compound & case & method & DOS within ~0.4 eV of EF [states/eV per atom] \\
\hline
Ti2Te2P & two-dimensional crystal & PBEsol & 0.472 \\